Calculated properties

## amorphous phase of InGaZnO4 (270 K/ps quench), O atom (of a hydroxyl; neighbours Ga at 1.93 Å (which has 4 O), In at 2.35 Å (6 O); H at 0.975 Å; 0.97 Å from the defect) at interstitial H (charge +1; as a hydroxyl; nearest metals Ga at 2.4 Å, In at 2.6 Å, In at 2.8 Å, Zn at 2.9 Å and Ga at 3.1 Å)
r2SCAN with half a core hole results
remark: such values missed their lab check; a learned potential made the glass
shift of the onset of the O K-edge absorption (relative to the same atom without the defect): 2.24 eV
shift of the centroid of the O K-edge absorption (relative to the same atom without the defect): 1.57 eV

## wurtzite AlN with 16.7% Ca and 16.7% Si on the cation sublattice, (0001) film with ε_xx = ε_yy = +3% in the film plane, one Al32Ca8Si8N48 SQS supercell, all dipoles reversed together via the layered hexagonal structure
r2SCAN+rVV10 results
remark: not checked against measurements
switching barrier: 312.3 meV per formula unit
energy of the reversed state relative to the start, with the dopants left in place: -4.9 meV per formula unit
spontaneous polarization (half the charge switched along c): 114.6 μC/cm²

## alpha-Al2O3 in R-3c, No. 167, Tc_Al, charge -1, spin 1/2, about C3 symmetry, nucleus: Al with 6 O at 1.85 to 2.00 Å, 3.54 Å from the atom with the most spin, mean of 3 alike
HSE06 results
quadrupole coupling eQVzz/h of ²⁷Al: -6.02 MHz
field-gradient asymmetry η: 0.29
net spin on the atom (in its Voronoi cell): 0.001 electrons
net p spin on the atom (in its PAW sphere): 0.001 electrons

## baddeleyite-type HfO2, Mg_Hf–Si_Hf center, charge -1, spin 1/2, about C1 symmetry, nucleus: Mg with 6 O at 2.06 to 2.30 Å, part of the defect, 3.1 Å from the atom with the most spin
r2SCAN on HSE06 geometries results
remark: this charge is never the stable one
quadrupole coupling eQVzz/h of ²⁵Mg: 8.48 MHz
net spin on the atom (in its Voronoi cell): 0.001 electrons